Within SG4, Cs2Cu2ZrTe4 (P1) (remark: doubtful: it includes the strain energy of another functional's geometry) is found to have an energy relative to the C222 ordering with 100% unlike pairs of 117.4 meV per atom.
ZrAu2K2Te4 (C2) was studied in HSE (remark: doubtful: it includes the strain energy of another functional's geometry), where its energy relative to the C222 ordering with 100% unlike pairs equals 123.4 meV per atom.
ZrLi2Rb2S4 (C2) was studied in HSE (remark: doubtful: it includes the strain energy of another functional's geometry), where its energy relative to the C222 ordering with 100% unlike pairs equals 121.0 meV per atom.